## adlayer of cymene on Ru(0001), 1.59 nm² cell, cymene: p-cymene
optB88-vdW//rev-vdW-DF2 results
remark: not checked against measurements
adsorption energy per adsorbate averaged over the adlayer, 0.6 per square nanometre, negative if bound: -2.52 eV
adsorption energy per adsorbate averaged over the adlayer, 1.3 per square nanometre, negative if bound: -2.38 eV
adsorption energy per adsorbate averaged over the adlayer, 1.9 per square nanometre, negative if bound: -2.25 eV

## an adlayer of CH3 on Mo(110), 1.12 nm² cell
r²SCAN+rVV10//rev-vdW-DF2 results
remark: at best metastable in rev-vdW-DF2; a forced packing, past saturation
adsorption energy per adsorbate averaged over the adlayer, 12.5 per square nanometre, negative if bound: -1.50 eV